Computed values

Q: What does rev-vdW-DF2 give for the neutral S_Se defect in MoSSe [Pmma, orthorhombic] (vs. pure elements, 24 atoms/cell)?
A: The formation energy is -0.52 eV.